With HSE06 on r2SCAN geometries, we obtain for the nearest metal to an H on metal at an O vacancy holding one H (charge +1) in amorphous mixed oxide of indium, gallium and zinc in the atomic proportions 1:3:2 (remark: such values missed their lab check; a learned potential made the glass) a mean absolute ⁶⁷Zn quadrupolar coupling constant C_Q over 4 sites where that atom is Zn of 21.5 MHz, a minimum magnitude of the ⁶⁷Zn quadrupolar coupling constant C_Q over 4 sites where that atom is Zn of 18.8 MHz, a max abs(C_Q) of ⁶⁷Zn over 4 sites where the atom is Zn of 23.5 MHz and a 1σ spread in the magnitude of C_Q(⁶⁷Zn) across 4 Zn sites of 2.1 MHz.
Calculations on the metal atom (of those within 4 Å) whose 1s level changes most at interstitial H (charge +1) in a-GaZnO (Ga:Zn = 2:1) with r2SCAN (remark: such values missed their lab check; a learned potential made the glass; some sites include a lasting rearrangement of the glass) yield a mean absolute ⁶⁷Zn quadrupolar coupling constant C_Q over 13 sites where that atom is Zn of 26.1 MHz, a minimum magnitude of the ⁶⁷Zn quadrupolar coupling constant C_Q over 13 sites where that atom is Zn of 10.8 MHz, a max abs(C_Q) of ⁶⁷Zn over 13 sites where the atom is Zn of 42.8 MHz, a 1σ spread in the magnitude of C_Q(⁶⁷Zn) across 13 Zn sites of 8.8 MHz, a mean absolute ⁷¹Ga quadrupolar coupling constant C_Q over 19 sites where that atom is Ga of 18.8 MHz and a lowest gallium-71 quadrupolar coupling magnitude C_Q across 19 sites where the atom is gallium of 6.7 MHz.
With r2SCAN, we obtain for a metal with a share of the trapped electrons at an O vacancy holding one H (charge -1; with two electrons trapped on metals) in amorphous mixed oxide of indium, gallium and zinc in the atomic proportions 1:4:1 (remark: such values missed their lab check; a learned potential made the glass; some sites may ionize in a larger cell; some sites include a lasting rearrangement of the glass; most sites are probably less stable than at charge +1) a mean absolute ⁶⁷Zn quadrupolar coupling constant C_Q over 4 sites where that atom is Zn of 21.4 MHz, a minimum magnitude of the ⁶⁷Zn quadrupolar coupling constant C_Q over 4 sites where that atom is Zn of 12.1 MHz, a max abs(C_Q) of ⁶⁷Zn over 4 sites where the atom is Zn of 36.2 MHz, a 1σ spread in the magnitude of C_Q(⁶⁷Zn) across 4 Zn sites of 11.6 MHz, a mean absolute ⁷¹Ga quadrupolar coupling constant C_Q over 31 sites where that atom is Ga of 24.5 MHz and a lowest gallium-71 quadrupolar coupling magnitude C_Q across 31 sites where the atom is gallium of 8.0 MHz.
With HSE06 on r2SCAN geometries, we obtain for the nearest metal to an H on metal at interstitial H (charge -1) in amorphous Ga-Zn oxide (Ga:Zn = 1:5) (remark: such values missed their lab check; a learned potential made the glass; some sites include a lasting rearrangement of the glass; most sites probably have a lower form) a mean absolute ⁶⁷Zn quadrupolar coupling constant C_Q over 26 sites where that atom is Zn of 20.6 MHz, a minimum magnitude of the ⁶⁷Zn quadrupolar coupling constant C_Q over 26 sites where that atom is Zn of 4.1 MHz, a max abs(C_Q) of ⁶⁷Zn over 26 sites where the atom is Zn of 41.7 MHz, a 1σ spread in the magnitude of C_Q(⁶⁷Zn) across 26 Zn sites of 9.2 MHz, a ⁶⁷Zn NQCC magnitude abs(C_Q), averaged over the 23 sites where it is bonded to 3 O and 1 H of 21.3 MHz and a ⁶⁷Zn NQCC magnitude abs(C_Q), averaged over the 3 sites where it is bonded to 4 O and 1 H of 15.0 MHz.
With LAK on r2SCAN geometries, we obtain for the nearest metal to an H on metal at an O vacancy holding one H (charge +1) in amorphous mixed oxide of indium, gallium and zinc in the atomic proportions 2:1:2 (remark: such values missed their lab check; a learned potential made the glass; some sites include a lasting rearrangement of the glass) a mean absolute ⁶⁷Zn quadrupolar coupling constant C_Q over 8 sites where that atom is Zn of 21.7 MHz, a minimum magnitude of the ⁶⁷Zn quadrupolar coupling constant C_Q over 8 sites where that atom is Zn of 16.3 MHz, a max abs(C_Q) of ⁶⁷Zn over 8 sites where the atom is Zn of 28.4 MHz, a 1σ spread in the magnitude of C_Q(⁶⁷Zn) across 8 Zn sites of 4.4 MHz, a mean absolute ⁷¹Ga quadrupolar coupling constant C_Q over 9 sites where that atom is Ga of 15.3 MHz and a lowest gallium-71 quadrupolar coupling magnitude C_Q across 9 sites where the atom is gallium of 6.8 MHz.
With LAK on r2SCAN geometries, we obtain for the nearest metal to an H on metal at an O vacancy holding one H (charge -1; with two electrons trapped on metals) in amorphous mixed oxide of indium, gallium and zinc in the atomic proportions 3:1:1 (remark: such values missed their lab check; a learned potential made the glass; most sites may ionize in a larger cell; some sites aren't minima in HSE06; some sites include a lasting rearrangement of the glass; most sites are probably less stable than at charge +1) a mean absolute ⁶⁷Zn quadrupolar coupling constant C_Q over 14 sites where that atom is Zn of 18.6 MHz, a minimum magnitude of the ⁶⁷Zn quadrupolar coupling constant C_Q over 14 sites where that atom is Zn of 6.1 MHz, a max abs(C_Q) of ⁶⁷Zn over 14 sites where the atom is Zn of 28.0 MHz, a 1σ spread in the magnitude of C_Q(⁶⁷Zn) across 14 Zn sites of 6.2 MHz, a ⁶⁷Zn NQCC magnitude abs(C_Q), averaged over the 9 sites where it is bonded to 3 O and 1 H of 17.4 MHz and a ⁶⁷Zn NQCC magnitude abs(C_Q), averaged over the 4 sites where it is bonded to 4 O and 1 H of 23.9 MHz.
Calculations on a metal with a share of the trapped electrons at an O vacancy holding one H (charge -1; with two electrons trapped on metals) in a-InZnO (In:Zn = 1:3) with r2SCAN (remark: such values missed their lab check; a learned potential made the glass; most sites may ionize in a larger cell; some sites aren't minima in HSE06; some sites include a lasting rearrangement of the glass; most sites are probably less stable than at charge +1) yield a mean absolute ⁶⁷Zn quadrupolar coupling constant C_Q over 25 sites where that atom is Zn of 26.9 MHz, a minimum magnitude of the ⁶⁷Zn quadrupolar coupling constant C_Q over 25 sites where that atom is Zn of 11.6 MHz, a max abs(C_Q) of ⁶⁷Zn over 25 sites where the atom is Zn of 44.5 MHz, a 1σ spread in the magnitude of C_Q(⁶⁷Zn) across 25 Zn sites of 10.5 MHz, a site-averaged ⁶⁷Zn quadrupolar coupling magnitude abs(C_Q) over 7 sites bonded to 2 O of 40.4 MHz and a ⁶⁷Zn NQCC magnitude abs(C_Q), averaged over the 3 sites where it is bonded to 2 O and 1 H of 23.0 MHz.